DFT results

[CCSD(T)//ωB97X-D3(BJ)] the gas-phase ion-pair formation e⁻ + InHEt → InH⁻ + C2H5⁺ + e⁻ (remark: not checked against measurements): thermochemical threshold Eth(0 K) = 8.67 eV
[r2SCAN+rVV10] unsupported 6-cation-layer (100) slab cleaved from ferroelectric o-Hf0.5Zr0.5O2 (Pca21), c-axis polarization, plane-by-plane Hf/Zr alternation, top and bottom each with 2 × (2 F in place of one O) per 26 Å² cell (remark: not checked against measurements): mean bond length of F bound to 1 cation (at the polarization's positive face) = 1.90 Å, mean Bader charge of F bound to 1 cation (at the polarization's positive face) = -0.67 e, mean bond length of fluorine with 2 cation neighbours on the positively polarised face = 2.09 Å, mean QTAIM charge of F with 2 nearest-neighbour cations at the polarisation's positive face = -0.73 e, mean bond length of oxygen with 3 cation neighbours on the positively polarised face = 2.12 Å, mean QTAIM charge of O with 3 nearest-neighbour cations at the polarisation's positive face = -1.33 e
[rev-vdW-DF2//r2SCAN+rVV10] β-Si3N4(0001) with 6.0 NH2 and 6.0 NH per nm², reaction N-H* + AlMe3 → N-AlMe2* + CH4 (first ligand exchange), 1.50 nm² cell (remark: not checked against measurements): reactant adsorption energy (negative if bound) = -1.30 eV, energy of the separated products relative to the separated reactants = -1.29 eV, energy change from the separated reactants to the separated products, at the energetically preferred site found = -1.57 eV, E_rxn with the gaseous product still adsorbed, relative to the separated reactants = -1.40 eV, energy cost of desorbing the gaseous product from the surface = 0.11 eV
[PBEsol] zb-AlN:Ca,Ta with Ca on 8.33% and Ta on 4.17% of cation sites, stress-free, Al42Ca4Ta2N48 SQS supercell, one configuration (remark: not checked against measurements): a-axis lattice parameter = 4.464 Å
[r2SCAN] scandium trialuminide (space group No. 221), neutral V_Al, chemical-potential range limited by precipitation of the pure elements or by vacancies forming spontaneously, without other compounds as competing phases (remark: not checked against measurements): formation energy under Al-rich conditions = 1.51 eV, formation energy under Sc-rich conditions = 0.86 eV
[HSE06 on r2SCAN+rVV10 geometries] polar orthorhombic (Pca21) ZrO2 with Ge on 6.25% of the cation sites, (111) film at +1% biaxial strain, one quasi-random Zr30Ge2O64 cell, lowest unconstrained path found for polarization reversal in 32 formula units (remark: not checked against measurements; the path passes a structure below both polar states): energy barrier for polarization reversal = 3.3 meV per formula unit
[r2SCAN] amorphous In-Zn oxide (In:Zn = 1:3), In atom (bonded to 6 O; 3.48 Å from the defect) at an O vacancy holding two H (charge 0; as two H on metals; the missing O was bonded to 2 In and 2 Zn; nearest metals Zn at 1.9 Å, Zn at 2.3 Å, In at 2.4 Å, In at 2.6 Å and Zn at 2.7 Å) (remark: not checked against measurements; a learned potential made the glass; includes a lasting rearrangement of the glass; with the core hole its sign may differ): In 1s binding energy shift in the initial-state approximation, relative to the In mean in the pristine film = 0.05 eV, initial-state chemical shift of the In 1s XPS binding energy from the same atom's defect-free value = -0.03 eV
[r2SCAN+rVV10] vacuum-separated ZrO2 (-101) slab containing 16 cation layers and constructed from the monoclinic structure (space group P21/c), clean surface (remark: not checked against measurements): average cation Bader charge in cation layer 1 from the surface (averaged over both surfaces) = 2.59 e, average cation Bader charge in cation layer 2 from the surface (averaged over both surfaces) = 2.66 e, average cation Bader charge in cation layer 3 from the surface (averaged over both surfaces) = 2.67 e, average cation Bader charge in cation layer 4 from the surface (averaged over both surfaces) = 2.68 e, average cation Bader charge in cation layer 5 from the surface (averaged over both surfaces) = 2.67 e, average cation Bader charge in cation layer 6 from the surface (averaged over both surfaces) = 2.67 e